compound; symmetry; method; bulk elastic modulus [GPa]
hafnium disilicide; Fddd, orthorhombic; DFT (r2SCAN); 141